InSc₃Mg(0 0 1) surface (space group Cmcm), 4.6 Å thick film; PBEsol; calculated bandgap energy 0.00 eV